DFT results

r²SCAN gives Si at the Σ9 (114)[1-10] symmetric tilt grain boundary in fcc Rh (one solute atom per 1.23 nm²) (remark: this method missed its lab check) a min E_seg vs. substitutional solute in bulk Rh (E_seg < 0: segregation favored) of -0.41 eV.
ωB97M-V//ωB97X-D3(BJ) gives the gas-phase dissociative ionization e⁻ + Hf(SiH3)4 → Hf(SiH3)3⁺ (rearranged) + SiH3 + 2 e⁻ (remark: not checked against measurements) a thermochemical onset at 0 K of 9.21 eV.
transition-state theory on rev-vdW-DF2//r2SCAN+rVV10 gives Mo(C6H6)2 adsorbed on a full inhibitor layer of aniline (bound by aniline + OH* → C6H6N* + H2O; 4.5 per nm²), less one molecule per cell, on amorphous Al2O3 film surface with an areal OH density of 7.2/nm² (slab cell with a surface area of 1.11 nm²) (remark: not checked against measurements; a structure isn't fully relaxed; one patch of a glass that a learned potential made; the slab has a lower form; with estimated vibrations) an activation energy for molecular desorption from the Arrhenius equation at 250 °C of 0.46 eV, a base-10 logarithm of the rate constant for desorption of the intact molecule in s⁻¹ at 150 °C of 10.9, a base-10 logarithm of the rate constant for desorption of the intact molecule in s⁻¹ at 250 °C of 12.0 and a base-10 logarithm of the rate constant for desorption of the intact molecule in s⁻¹ at 350 °C of 12.7.
r2SCAN+rVV10 predicts that a top Zn atom (originally bonded to 4 F and 1 O) carrying 1 THF on fluorinated wurtzite ZnO(10-10) with 11.9 F/nm² (A = 1.34 nm² per surface cell) (remark: the surface is metastable, as it has a lower form) has an atomic charge of Zn from Bader analysis of 1.47 e, a summed ligand Bader charge of 0.08 e, an outward displacement of the Zn atom of 0.26 Å, a minimum Zn-surface bond length of 1.95 Å and a N_b(Zn–surface), remaining of 4.
HSE06-D3(BJ)//r2SCAN+rVV10 with a ωB97M-V cluster correction gives the etch step (*Si)2SiH2 → the surface without it + SiH2(g) (SiH2 leaving; once the site has reacted with 1 H2) on H-Si(100) surface (2×1, 1 H on each dimer atom) (1.18 nm² slab model) (remark: r2SCAN+rVV10 missed its lab check on desorption) a reaction energy to separated products of 4.80 eV.
r2SCAN with HSE06 band edges gives interstitial B in Ta3N5 (Cmcm) (remark: a lower state may be missing) a highest stable charge state of 3 e and a lowest stable net charge of 0.00 e.
r²SCAN gives an O atom (bonded to 2 In and 1 Zn; 3.64 Å from the defect) at an O vacancy holding one H (charge +1; as H on metal; the missing O was bonded to 2 In and 1 Zn; nearest metals In at 1.9 Å, In at 2.2 Å, Zn at 3.0 Å, Ga at 3.2 Å and In at 3.7 Å) in In-Ga-Zn oxide (amorphous, 3:1:1 metal atomic ratio) (remark: not checked against measurements; a learned potential made the glass; includes a lasting rearrangement of the glass; without the cell's charged background, about 0.2 eV higher per unit of positive charge; with the core hole its sign may differ) an initial-state O 1s core-level shift (CLS) from the mean O binding energy in the defect-free film of -0.37 eV and an initial-state O 1s core-level binding energy shift relative to the same atom in the defect-free structure of 0.00 eV.
PBE0-D3(BJ)/SMD//B3LYP-D4 gives the Zn-O cleavage step in wet etching of In, Ga, Zn or Sn oxide (e.g. IGZO or ITO) with aqueous HBr (cluster model Zn(OH)(H2O)2-OZn(OH)(H2O)2) (with 3 extra waters treated explicitly, 1 mol L⁻¹ preassembled etchant, metal first coordinates the incoming group) (remark: this method missed its lab check; includes the metal's uptake of water; the metal may hold too few waters; forms with a further bridge, which can be much lower, were left out) a relative Gibbs energy of the pre-reactive complex (25 °C, separated reactants as zero) of -65.8 kJ/mol, a relative Gibbs free energy of TS1 (Zn-Br bond making, Zn-O bond breaking, 25 °C, separated reactants = 0) of -46.1 kJ/mol, a Gibbs free energy of the intermediate (bond intact, new non-water ligand on the metal) relative to the separated reactants at 25 °C of -92.4 kJ/mol, a Gibbs energy of the second transition state relative to the separated reactants (Zn-O forms and Zn-O breaks, 25 °C) of -53.2 kJ/mol and a G_rel of the product complex (25 °C, reference: infinitely separated reactants) of -81.9 kJ/mol.
ωB97M-V/SMD//B3LYP-D4 gives Si–Ge bond cleavage in SiH2(OH)-Ge(GeH3)3 (a cluster model of SiGe) by HF2⁻ in aqueous solution (3 additional explicit water molecules, 1 M etchant, associative mechanism) (remark: this method missed its lab check; the change with temperature is unreliable; ωB97M-V's barriers for Ge and SiGe are far above those from measured etch rates) an activation free energy at 80 °C (largest rise from the reactants or any earlier minimum) of 62.4 kJ/mol and a log10(k_Eyring/s⁻¹) per bond at 80 °C with 1 mol/L etchant of 3.6.
GGA-PBEsol gives Au_6/Ge(100)-p(2×2), clean, asymmetric dimers (best structure from the search, no reaction with the substrate) (remark: the same calculation in r2SCAN+rVV10 missed its lab check; may include a change of the surface itself; rests on an intact structure that is metastable against reacting with the surface) an energy per atom to break the cluster up completely into isolated adatoms on the surface of 0.44 eV and an energy to remove one atom from the cluster as an isolated adatom of 0.61 eV.
CCSD(T)//PBE0-D3(BJ) gives the gas-phase reaction NiI2 + NH3 → NiI(NH2) + HI (remark: not checked against measurements; the program warned about an electronic state) a reaction enthalpy at 298 K of 82.7 kJ/mol.
LAK gives PbTa3S6 (P6_3/mcm) (crystal structure from r2SCAN) a Fermi velocity averaged over the Fermi surface of 4.17 ×10⁵ m/s.
r2SCAN+rVV10//rev-vdW-DF2 gives the reaction CH3CH(CH2)NC(CH3)N* → CH3C(N)NCH(CH2)CH2* + H* on Al/Co-terminated CoAl(110) (remark: the same calculation in rev-vdW-DF2 missed its lab check; the slab's lower magnetic state isn't used) a barrier height from the adsorbed reactant to the transition state of 1.00 eV.
HSE06 on r2SCAN geometries gives a Zn atom (bonded to 4 O; 3.61 Å from the defect) (the higher in coupling of 2 such) at interstitial H (charge +1; as a hydroxyl; nearest metals In at 2.6 Å, In at 2.6 Å, Ga at 2.8 Å, Zn at 3.4 Å and In at 3.5 Å) in amorphous InGaZnO4 of low density (4.75 g/cm³) (remark: such values missed their lab check; a learned potential made the glass) a zinc-67 quadrupolar coupling C_Q of 27.2 MHz.
DLPNO-CCSD(T)/CBS//B3LYP-D4 plus ωB97M-V/SMD solvation gives the HF + Si(OH)2(NH2)2 reaction yielding NH3 + SiF(OH)2(NH2) in water (undissociated solutes at 1 mol L⁻¹ in pure water, no explicit solvent molecules) (remark: checked against only a few measurements; the continuum hydrates HF too weakly) a ΔG_rxn at 25 °C of -85.8 kJ/mol.
harmonic transition-state theory on r2SCAN+rVV10//rev-vdW-DF2 predicts that loss of one H atom from adsorbed CH3CH2CH2CH2 to the surface, forming CH3CH2CH2CH* and H*, on Si-terminated WSi2(112) in the tetragonal phase (remark: the same calculation in rev-vdW-DF2 missed its lab check on barriers; the barrier may be too low, as DFT didn't follow the whole path) has a log₁₀ of the forward rate constant k_f (s⁻¹) at 200 °C of -2.3, a log₁₀ of the forward rate constant k_f (s⁻¹) at 300 °C of 0.4, a log₁₀ of the forward rate constant k_f (s⁻¹) at 400 °C of 2.3 and a log10 of the reverse reaction rate per site in s⁻¹ at unit coverages and 300 °C of 2.9.
ωB97M-V//r2SCAN+rVV10 gives trimethylsiloxy-functionalized α-cristobalite SiO2(101) (2.4 OSiMe3 and 2.4 OH per nm²) with adsorbed AlCl3 (coverage 0.61 × 10¹⁴ cm⁻², molecular state) (remark: not checked against measurements; distant slab atoms move, so it may depend on the cell's size; one of several forms of this termination) a ΔE_ads relative to ½ Al2Cl6(g) of -0.99 eV.
transition-state theory on ωB97M-V//PBE0-D3(BJ) predicts that the gas-phase reaction InH2(tBu) → InH3 + Me2C=CH2 (remark: not checked against measurements) has a base-10 logarithm of the high-pressure limiting rate constant (in s⁻¹) at 200 °C of -4.4, a base-10 logarithm of the high-pressure limiting rate constant (in s⁻¹) at 300 °C of -1.4 and a base-10 logarithm of the high-pressure limiting rate constant (in s⁻¹) at 400 °C of 0.7.
r2SCAN+rVV10 predicts that the reaction C6H17N2Si* + NH3 → SiMe2(NMe2)2 + NH2* at a full inhibitor layer of bis(dimethylamino)dimethylsilane (bound by SiMe2(NMe2)2 → SiC6H17N2* + ½ H2; 1.9 per nm²) on Ru(0001) (clean surface) (slab cell with a surface area of 1.57 nm²) (remark: the reference surface relaxed to a lower form) has an atoms-in-molecules (AIM) charge of the reacting C atom at the transition state of -1.21 e and an atoms-in-molecules (AIM) charge of the reacting H atom at the transition state of 0.39 e.
r2SCAN+rVV10 gives SrTiO3 (perovskite, 4 f.u.) with H interstitial (×2) and Sr vacancy (×1) defects (most stable configuration found, fully relaxed, monoclinic Cm, pseudocubic a ≤ b ≤ c) (remark: not checked against measurements) a cell length a of 3.873 Å, a lattice constant b of 3.874 Å, a unit cell parameter c of 3.957 Å, a volume per formula unit of 59.38 Å³, an avg. ∠M–X–M (X = anion linking MX₆ octahedra) of 162.1 deg and a largest departure of a unit-cell angle from 90° of 0.1 deg.
GGA-PBEsol gives a single F adatom on Mo(110) (remark: the same calculation in r2SCAN+rVV10 missed its lab check on barriers) an E_d (hopping, easiest direction) of 0.031 eV and an E_a for hopping along the second-fastest diffusion direction of 0.317 eV.
ωB97M-V//ωB97X-D3(BJ) gives gaseous MoF⁻ (anion of: molybdenum monofluoride) (remark: a ground state's spin is unsure) a ground-state multiplicity of 5.
HSE06 ΔSCF on r2SCAN+rVV10 geometries predicts that a Cl atom (in Cl4Mo; bonded to Mo, and to Hf of the surface; Cl-Mo 2.61 Å, Cl-surface Hf 2.57 Å) of the adsorbed product of the step O-H* + MoCl5 → O-MoCl4* + HCl on hydroxylated monoclinic HfO2(-111), with 2.3 terminal OH and 2.3 bridging OH per nm² (coverage 0.76 per nm²) (remark: not checked against measurements; the product may have lower forms) has a Cl 2p3/2 binding energy shift relative to Cl bonded to H in gas-phase HCl of -3.98 eV.
HSE predicts that an interstitial P atom (P_{i}) in aluminum antimonide (AlSb) (remark: a lower state may be missing; a further charge may be stable; this method missed its lab check) has a highest stable charge state of 1 e and a lowest stable net charge of -1 e.
r²SCAN gives an O atom (bonded to 2 In, 1 Ga and 1 Zn at 1.97 to 2.22 Å) in In-Ga-Zn oxide (amorphous, 2:3:1 metal atomic ratio) (undefected host, quenched structure no. 2) (remark: such values missed their lab check; a learned potential made the glass) a C_Q(¹⁷O) of -1.76 MHz and an electric-field-gradient (EFG) asymmetry η of 0.54.
r²SCAN predicts that a substitutional Ni impurity at the Ga site (Ni_{Ga}) in monoclinic gallium oxide (energetically preferred configuration in each charge state) (remark: the supercell may bias an open shell's anisotropy; not checked against measurements) has a biaxial strain coefficient of the formation energy, (001) plane, tensile strain positive, charge state q = 0 of 44 meV/% and a dE_f/dε (uniaxial stress ∥ [100], tensile ε > 0, q = 0) of 37 meV/%.
PBEsol ΔSCF on r2SCAN geometries predicts that a substitutional C impurity at the O site next to a substitutional C impurity at the O site (C_{O}–C_{O}) in HZO (HfZrO4) (Pc) (polar orthorhombic phase, Hf and Zr in alternate (001) planes, charge +2, on the O site with 2 Hf at 2.04 to 2.13 Å and 1 Zr at 2.17 Å and the O site with 2 Hf at 2.04 to 2.14 Å and 1 Zr at 2.17 Å, atom: C with 1 C at 1.25 Å, 2 Hf at 2.29 to 2.45 Å and 1 Zr at 2.42 Å, part of the defect) (remark: such values missed their lab check) has a C 1s core-level binding energy shift relative to substitutional C on the O site in charge state -2 of 3.82 eV.
HSE06 on r2SCAN geometries gives an O atom (neighbours Zn at 1.99 Å (which has 4 O), In at 2.17 Å (5 O), In at 2.17 Å (6 O), In at 2.22 Å (4 O); 2.69 Å from the defect) at an O vacancy holding one H (charge 0; as H on metal; the missing O was bonded to 3 In and 1 Zn; nearest metals In at 2.0 Å, In at 2.1 Å, Zn at 2.4 Å, Zn at 3.2 Å and Zn at 3.2 Å) in In-Ga-Zn oxide (amorphous, 2:1:3 metal atomic ratio) (remark: a learned potential made the glass; it may ionize in a larger cell; this form is never the stable one in HSE06) a site-projected s spin magnetisation (PAW sphere) of 0.012 electrons and a p contribution to the atom's net spin in its projector augmented-wave (PAW) sphere of 0.060 electrons.
HSE06 (partly with r2SCAN force constants) + T-matrix and Boltzmann transport predicts that Ga on C's site in 4H-SiC (P63mc) (4H polytype, hexagonal (h) C site, charge +2, 3 unpaired electrons, no free-carrier scattering, 1e20 defects/cm³, 300 K, relaxation-time approximation) (remark: the same calculation in r2SCAN missed its lab check on dopants that give free carriers; the defect's scattering is probably a little low; leaves out scattering by the defect's spin or reorientation; from a small supercell, whose images affect the defect strongly) has a frequency at which the cumulative κ_L reaches 50% of its total of 2.6 THz and a phonon mean free path Λ corresponding to a normalized cumulative thermal conductivity of 50% of 1400 nm.
r2SCAN-D4//ωB97X-D3(BJ) gives the gas-phase ion-pair formation e⁻ + MoCl(PMe3)2 → MoCl(PMe3)⁻ + PMe3⁺ + e⁻ (remark: not checked against measurements) a thermochemical onset at 0 K of 8.18 eV.
scalar-relativistic CCSD(T) gives an isolated neutral Ne–Nb atom pair (energy: CM frame, scattering: classical, potential: repulsive part, state: lowest found) (remark: not checked against measurements) a momentum transfer cross-section σ_mt at a collision energy of 100 eV of 3.09 Å², a momentum transfer cross-section σ_mt at a collision energy of 300 eV of 1.77 Å², a momentum transfer cross-section σ_mt at a collision energy of 1000 eV of 0.900 Å² and a momentum transfer cross-section σ_mt at a collision energy of 3000 eV of 0.413 Å².
PBEsol ΔSCF on r2SCAN geometries predicts that a substitutional O impurity at the N site next to the B vacancy (O_{N}–V_{B}) in boron nitride (BN) (F-43m) (charge -2, atom: N with 3 B at 1.46 to 1.47 Å, 1.7 Å from the defect) (remark: such values missed their lab check) has a N 1s core-level shift relative to the perfect crystal of -3.62 eV.